DFT results

Compound & Symmetry & Theory & Electron band mass [m₀] \\
\hline
AcHTe & P-6m2 & r²SCAN+rVV10 & 0.28 \\
delta-ZnAu2C4N4 & C2/c, No. 15 & DFT (r2SCAN) & 1.50 \\